First-principles data

Compound & Symmetry & System & Theory & Remark & ⁹³Nb quadrupolar coupling constant (C$_{Q}$) [MHz] \\
\hline
monoclinic HfO$_{2}$ & P2$_{1}$/c & Nb incorporated on the Hf sublattice next to N in an interstitial position, charge +1, spin 1/2, about C1 symmetry, nucleus: Nb with 7 O at 1.98 to 2.29 Å and 1 N at 2.09 Å, part of the defect, 2.09 Å from the atom with the most spin & DD-PBE0 on HSE06 geometries & not checked against measurements; this charge is never the stable one; the sign means little, as η is near 1 & 67.6 \\